SiOCH model surface of methylated a-SiO$_2$ (2.8 Si-CH$_3$/nm², 1.4 OH/nm²), reaction O-H* + MoO2Br2 → O-MoO2Br* + HBr, 1.45 nm² cell, gas at 10 Pa by transition-state theory on r2SCAN+rVV10 (remark: not checked against measurements; one patch of a glass that a learned potential made; the slab may have a lower form) => Arrhenius-form activation energy for release of the gaseous product from the surface at 250 °C 0.24 eV, log10 of the product desorption prefactor in s⁻¹ (250 °C) 14.6, log10(k$_{des}$/s⁻¹) of the gaseous product at 250 °C 12.3